Simulation summary

When monoclinic vanadium tantalum niobium carbide VTaNbC3 (Cm, no. 8) is calculated with PBEsol, the mean atomic volume is 10.3 Å^3/atom.